Within r2SCAN, FeZn7 (Fm-3m) is found to have a max. atomic moment of 2.73 μB, a saturation magnetization of 0.27 T, a magnitude of the spin polarization at the Fermi level of 1 % and a min(E_non-FM) − EFM of 13 meV per magnetic atom.